Simulation summary

r2SCAN+rVV10 predicts that a zinc atom occupying a nickel lattice site (ZnNi) in NiCuSn2 (Pmma) (1 of 8 replaced) has a density of states within about 0.4 eV of the Fermi energy of 0.435 states/eV per atom.

DFT-PBEsol predicts that a gold atom occupying a silver lattice site (AuAg) (site 2 of 3) in Co5Ag3 (P3m1) (dopant: Au, 8.33%) has a density of states within about 0.4 eV of the Fermi energy of 0.914 states/eV per atom, a spin polarization P close to the Fermi level of -65.01 %, a M_tot per cell of 33.1 Bohr magnetons and a largest local spin magnetic moment μ_spin of 1.753 Bohr magnetons.